First-principles data

Within r²SCAN with the gap of HSE06, with independent particles, HPPtSe [Pc, no. 7] is found to have a film k at 248 nm of 1.99 and a thin-film refractive index (n) at λ = 248 nm of 2.93.